Computed values

formula; symmetry; system; functional; remark; surface energy [J/m²]
(100) CaPd2Ge2 surface; I4/mmm, No. 139; 4.4 Å slab; PBE; -; 0.88
(001) LaMnSi2 surface; Cmcm, No. 63; 6.0 Å slab; RPBE; doubtful: it includes the strain energy of another functional's geometry; 1.23
(0001) TaCo3 surface; R-3m, No. 166; 16.4 Å slab; PET-OMat-S (machine-learned potential); -; 2.38
(10-10) Zr3Ru3VSi2 surface; P-62m, No. 189; 11.5 Å slab; PBE; -; 2.55
(10-10) Sc2VN3 surface; P-3m1, No. 164; 5.2 Å slab; LDA; -; 2.82
(110) rock-salt barium sulphide surface; -; 4.4 Å slab; WC; doubtful: it includes the strain energy of another functional's geometry; 0.57
(101) LaRu2P2 surface; I4/mmm, No. 139; 11.4 Å slab; r2SCAN; doubtful: it includes the strain energy of another functional's geometry; 1.60
(110) TiTaRe2 surface; Fm-3m, No. 225; 6.7 Å slab; r2SCAN; doubtful: it includes the strain energy of another functional's geometry; 3.36
(101) Sr2Cu6P5 surface; I4/mmm, No. 139; 12.2 Å slab; PBE; -; 0.79
(100) ZrCuSiAs surface; P4/nmm, No. 129; 5.5 Å slab; optB88-vdW; doubtful: it includes the strain energy of another functional's geometry; 1.89
(11-20) KO3Cl phase II surface; -; 11.4 Å slab; PBEsol; -; 0.13
(11-20) In3P2Sb surface; P3m1, No. 156; 8.6 Å slab; PET-MAD-S 1.6 (machine-learned potential); -; 0.54
Mn2Sb; P4/nmm; (100) surface, 3.9 Å film; PBE; "not the ground state; doubtful: it includes the strain energy of another functional's geometry"; 0.86
CoAl; R-3m; (11-20) surface, 8.0 Å film; MACE-MPA-0 (machine-learned potential); -; 1.83
(100) Cu2NiSn surface; Ama2, No. 40; 4.3 Å slab; PBE; -; 0.97
(100) γ-TiCu surface; P4/nmm, No. 129; 9.4 Å slab; PBEsol; doubtful: it includes the strain energy of another functional's geometry; 2.27